Simulation summary

Formula, Symmetry, Theory, Calculated energy band gap [eV]
Mg(OH)F, P212121, DFT-HSE06, 7.70
NiPd3As2, "Ibam, orthorhombic", DFT-HSE06, 0.00